DFT results

[HSE06+SOC] In0.1875Al0.3125Ga0.5N/GaN heterojunction grown on GaN(0001) (remark: this method failed a lab check: barrier for holes): valence band discontinuity ΔE_v (positive if higher in In0.1875Al0.3125Ga0.5N) = 0.000281 eV
[HSE06+SOC] GaN/In0.125Al0.75Ga0.125N heterojunction grown on GaN(10−10) (remark: this method failed a lab check: barrier for holes): valence band discontinuity ΔE_v (positive if higher in GaN) = 0.357 eV
[a dielectric-dependent hybrid+SOC] PbSnO3/PbHfO3 heterojunction grown on LaInO3(001): valence band discontinuity ΔE_v (positive if higher in PbSnO3) = -0.294 eV, calculated bandgap of PbSnO3 = 2.99 eV, calculated bandgap of PbHfO3 = 3.33 eV
[a dielectric-dependent hybrid+SOC] PbZr0.75Ti0.25O3/BaZrO3 on BaZrO3(001): valence band discontinuity ΔE_v (positive if higher in PbZr0.75Ti0.25O3) = 0.900 eV, calculated bandgap of PbZr0.75Ti0.25O3 = 3.18 eV, calculated bandgap of BaZrO3 = 5.16 eV
[HSE06+SOC] AlxGa1−xN (x = 0.1875)/InxGa1−xN (x = 0.125) heterojunction grown on Al0.1875Ga0.8125N(0001) (remark: this method failed a lab check: barrier for holes): valence band discontinuity ΔE_v (positive if higher in Al0.1875Ga0.8125N) = -0.301 eV
[HSE06+SOC] CdxMg1−xS (x = 0.3125)/In0.1875Al0.25Ga0.5625As heterojunction grown on Ge(110): valence band discontinuity ΔE_v (positive if higher in Cd0.3125Mg0.6875S) = -2.12 eV, calculated bandgap of Cd0.3125Mg0.6875S = 3.52 eV, calculated bandgap of In0.1875Al0.25Ga0.5625As = 1.44 eV
[a dielectric-dependent hybrid+SOC] β-Ga2O3/β-(AlxGa1−x)2O3 (x = 0.125) heterojunction grown on β-Al0.25Ga1.75O3(010) (remark: this method failed a lab check: barrier for holes): valence band discontinuity ΔE_v (positive if higher in β-Ga2O3) = -0.0305 eV
[a dielectric-dependent hybrid+SOC] NaTaO3/KTa0.25Sb0.75O3 on NaTaO3(001): valence band discontinuity ΔE_v (positive if higher in NaTaO3) = 0.355 eV, calculated bandgap of NaTaO3 = 4.48 eV, calculated bandgap of KTa0.25Sb0.75O3 = 3.73 eV
[HSE06+SOC] Al0.9375Ga0.0625N/Al0.4375Ga0.5625N on GaN(0001) (remark: this method failed a lab check: barrier for holes): valence band discontinuity ΔE_v (positive if higher in Al0.9375Ga0.0625N) = -0.196 eV
[a dielectric-dependent hybrid+SOC] β-Al0.75Ga1.25O3/β-Al1.5In0.25Ga0.25O3 on β-Ga2O3(−201) (remark: this method failed a lab check: barrier for holes): valence band discontinuity ΔE_v (positive if higher in β-Al0.75Ga1.25O3) = 0.0783 eV
[HSE06+SOC] InxAl1−xN (x = 0.125)/AlxGa1−xN (x = 0.875) heterojunction grown on In0.125Al0.875N(10−10) (remark: this method failed a lab check: barrier for holes): valence band discontinuity ΔE_v (positive if higher in In0.125Al0.875N) = 0.189 eV
[a dielectric-dependent hybrid+SOC] β-(AlxGa1−x)2O3 (x = 0.125)/β-AlxIn1−xGaO3 (x = 0.75) heterojunction grown on β-Ga2O3(001) (remark: this method failed a lab check: barrier for holes): valence band discontinuity ΔE_v (positive if higher in β-Al0.25Ga1.75O3) = 0.00995 eV
[HSE06+SOC] AlxGa1−xN (x = 0.1875)/AlxGa1−xN (x = 0.5625) heterojunction grown on Al0.1875Ga0.8125N(0001) (remark: this method failed a lab check: barrier for holes): valence band discontinuity ΔE_v (positive if higher in Al0.1875Ga0.8125N) = 0.251 eV
[HSE06+SOC] CdS1−xSex (x = 0.8125)/InAs0.125P0.75Sb0.125 heterojunction grown on GaSb(110): valence band discontinuity ΔE_v (positive if higher in CdS0.1875Se0.8125) = -0.826 eV, calculated bandgap of CdS0.1875Se0.8125 = 1.44 eV, calculated bandgap of InAs0.125P0.75Sb0.125 = 0.538 eV
[a dielectric-dependent hybrid+SOC] SrZrxSn1−xO3 (x = 0.5)/SrSnO3 heterojunction grown on KTaO3(001): valence band discontinuity ΔE_v (positive if higher in SrZr0.5Sn0.5O3) = 0.0264 eV, calculated bandgap of SrZr0.5Sn0.5O3 = 6.81 eV, calculated bandgap of SrSnO3 = 4.53 eV
[a dielectric-dependent hybrid+SOC] β-(AlxGa1−x)2O3 (x = 0.75)/β-AlGaO3 heterojunction grown on β-Al0.75Ga1.25O3(001) (remark: this method failed a lab check: barrier for holes): valence band discontinuity ΔE_v (positive if higher in β-Al1.5Ga0.5O3) = -0.189 eV
[HSE06+SOC] AlAs0.875P0.125/AlP0.75Sb0.25 on GaAs(001): valence band discontinuity ΔE_v (positive if higher in AlAs0.875P0.125) = -0.275 eV, calculated bandgap of AlAs0.875P0.125 = 1.97 eV
[a dielectric-dependent hybrid+SOC] BaxPb1−xSnO3 (x = 0.5)/CaxPb1−xSnO3 (x = 0.5) heterojunction grown on Ba0.5Ca0.5SnO3(001): valence band discontinuity ΔE_v (positive if higher in Ba0.5Pb0.5SnO3) = -0.696 eV, calculated bandgap of Ba0.5Pb0.5SnO3 = 3.12 eV, calculated bandgap of Ca0.5Pb0.5SnO3 = 3.28 eV
[a dielectric-dependent hybrid+SOC] BiGaO3/KTaO3 on SrTiO3(001): valence band discontinuity ΔE_v (positive if higher in BiGaO3) = 0.939 eV, calculated bandgap of BiGaO3 = 3.19 eV, calculated bandgap of KTaO3 = 3.85 eV
[a dielectric-dependent hybrid+SOC] β-Al0.25In0.25Ga1.5O3/β-Al0.25In0.5Ga1.25O3 on β-Al0.25In0.5Ga1.25O3(010) (remark: this method failed a lab check: barrier for holes): valence band discontinuity ΔE_v (positive if higher in β-Al0.25In0.25Ga1.5O3) = -0.0766 eV
[HSE06+SOC] GaSb/Zn0.25Cd0.625Mg0.125Se heterojunction grown on GaSb(110): valence band discontinuity ΔE_v (positive if higher in GaSb) = 1.58 eV, calculated bandgap of GaSb = 0.593 eV, calculated bandgap of Zn0.25Cd0.625Mg0.125Se = 1.59 eV
[a dielectric-dependent hybrid+SOC] BaxPb1−xTiO3 (x = 0.5)/SrSnxTi1−xO3 (x = 0.25) heterojunction grown on GdScO3(001): valence band discontinuity ΔE_v (positive if higher in Ba0.5Pb0.5TiO3) = 0.945 eV, calculated bandgap of Ba0.5Pb0.5TiO3 = 2.55 eV, calculated bandgap of SrSn0.25Ti0.75O3 = 3.75 eV
[HSE06+SOC] Si1−xGex (x = 0.90625)/ZnSe heterojunction grown on Ge(110): valence band discontinuity ΔE_v (positive if higher in Si0.09375Ge0.90625) = 1.53 eV, calculated bandgap of Si0.09375Ge0.90625 = 0.749 eV, calculated bandgap of ZnSe = 2.32 eV
[a dielectric-dependent hybrid+SOC] La0.5Bi0.5Al0.75Sc0.25O3/LaAlO3 heterojunction grown on La0.5Bi0.5Al0.75Sc0.25O3(001): valence band discontinuity ΔE_v (positive if higher in La0.5Bi0.5Al0.75Sc0.25O3) = 0.293 eV, calculated bandgap of La0.5Bi0.5Al0.75Sc0.25O3 = 3.94 eV, calculated bandgap of LaAlO3 = 5.49 eV
[a dielectric-dependent hybrid+SOC] SrHfO3/KTaxNb1−xO3 (x = 0.75) heterojunction grown on NdScO3(001): valence band discontinuity ΔE_v (positive if higher in SrHfO3) = -0.374 eV, calculated bandgap of SrHfO3 = 6.32 eV, calculated bandgap of KTa0.75Nb0.25O3 = 3.40 eV
[HSE06+SOC] Ge/ZnS0.1875Se0.75Te0.0625 heterojunction grown on GaAs(110): valence band discontinuity ΔE_v (positive if higher in Ge) = 1.49 eV, calculated bandgap of Ge = 0.711 eV, calculated bandgap of ZnS0.1875Se0.75Te0.0625 = 2.24 eV
[a dielectric-dependent hybrid+SOC] β-Ga2O3/β-Al0.75In0.5Ga0.75O3 heterojunction grown on β-In0.25Ga1.75O3(010) (remark: this method failed a lab check: barrier for holes): valence band discontinuity ΔE_v (positive if higher in β-Ga2O3) = 0.0178 eV
[a dielectric-dependent hybrid+SOC] CaSnO3/SrTixGe1−xO3 (x = 0.5) heterojunction grown on SrTiO3(001): valence band discontinuity ΔE_v (positive if higher in CaSnO3) = -0.795 eV, calculated bandgap of CaSnO3 = 5.19 eV, calculated bandgap of SrTi0.5Ge0.5O3 = 4.63 eV
[a dielectric-dependent hybrid+SOC] YInO3/NaNbxSb1−xO3 (x = 0.25) heterojunction grown on SrTiO3(001): valence band discontinuity ΔE_v (positive if higher in YInO3) = 1.10 eV, calculated bandgap of YInO3 = 4.90 eV, calculated bandgap of NaNb0.25Sb0.75O3 = 4.30 eV
[HSE06+SOC] Ge/AlAs on AlAs(110): valence band discontinuity ΔE_v (positive if higher in Ge) = 1.27 eV, calculated bandgap of Ge = 0.670 eV, calculated bandgap of AlAs = 1.99 eV [measured: the interface of Ge with AlAs: valence band offset = 0.95 eV (in size, amorphous Ge deposited on AlAs(110), photoemission)]
[a dielectric-dependent hybrid+SOC] β-Al0.25In0.25Ga1.5O3/β-(InxGa1−x)2O3 (x = 0.25) heterojunction grown on β-Al0.25In0.25Ga1.5O3(010) (remark: this method failed a lab check: barrier for holes): valence band discontinuity ΔE_v (positive if higher in β-Al0.25In0.25Ga1.5O3) = -0.0247 eV
[HSE06+SOC] In0.3125Ga0.6875N/In0.3125Al0.375Ga0.3125N on Mg0.3125Zn0.6875O(0001) (remark: this method failed a lab check: barrier for holes): valence band discontinuity ΔE_v (positive if higher in In0.3125Ga0.6875N) = 0.267 eV